We ran r2SCAN on K3ZnPH2 (space group R3m, no. 160) and found that its average volume per atom is 24 Å³/atom.

We ran r2SCAN+rVV10 on hexagonal ordered HfBr$_{1.5}$Cl$_{1.5}$ (space group P$\bar{6}$2m, #189) and found that its crystallographic density D$_{x}$ is 5.16 g cm⁻³, its energy relative to competing phases is 21 meV per atom and its electronic DOS g(E$_{F}$) is 0.25 per eV per atom.

When tetragonal AgLiRb$_{2}$Cl$_{6}$ (space group I4/mmm, #139) is calculated with r2SCAN+rVV10, the computed energy gap is 0.4 eV.

When trigonal CrAgCs$_{2}$Cl$_{6}$ (space group P$\bar{3}$m1, #164) is calculated with r2SCAN+U+rVV10, the average volume per atom is 28 Å³/atom.

We ran HSEsol on Cs2MgBrCl3 (space group Pnma) and found that its computed energy gap is 6.0 eV.

When ScPtAl (space group P-6m2) is calculated with r2SCAN, the formation energy is -1.0 eV/atom.

When HgAl2S4 (space group Fd-3m) is calculated with r2SCAN, the net spin moment is 0.0 μ_B/atom.

We ran r2SCAN on orthorhombic Ni$_{2}$Co$_{2}$FeTh (space group Cmmm, #65) and found that its crystallographic density D$_{x}$ is 10.16 g cm⁻³, its cohesive energy (E$_{coh}$) is 5.08 eV/atom and its electronic DOS g(E$_{F}$) is 0.694 per eV per atom.

We ran r2SCANh on monoclinic VLiSi$_{2}$O$_{6}$ (space group C2/c, #15) and found that its formation energy is -2.9 eV/atom.

We ran r2SCAN+rVV10 on CaBe(OH)4 (space group I41/a) and found that its average volume per atom is 8 Å³/atom.

We ran r2SCAN on tetragonal ThGeO$_{4}$ (space group P4/nbm, #125) and found that its computed energy gap is 4.9 eV.

We ran HSE06 on cubic TlPF$_{6}$ (space group Fm$\bar{3}$m, #225) and found that its computed energy gap is 7.4 eV.